Compound  Case  Functional  Remark  Orders of magnitude in uptake-rate ratio, TiN(100) over Si3N4, at 150 °C  Orders of magnitude in uptake-rate ratio, TiN(100) over Si3N4, at 250 °C  Orders of magnitude in uptake-rate ratio, TiN(100) over Si3N4, at 350 °C
pristine TiN(100) compared to amorphous Si3N4 bearing NH2 (4.3 nm⁻²) and NH (4.3 nm⁻²)  initial uptake of tricarbonyl(trimethylenemethane)ruthenium after the inhibitor acetylacetone (enol) (100 Pa; a layer with a one-molecule gap in each cell wherever it stays), precursor partial pressure 10 Pa  transition-state theory on optB88-vdW//r²SCAN+rVV10 (no better than guessing on published processes)  r2SCAN+rVV10 missed its lab check on sticking probabilities; first steps on ideal surfaces, not a film's selectivity; one patch of a glass that a learned potential made; the slab has a lower form; this approach missed its lab check on selectivity; uptake on TiN(100) may be too low  -12.4  -10.7  -9.4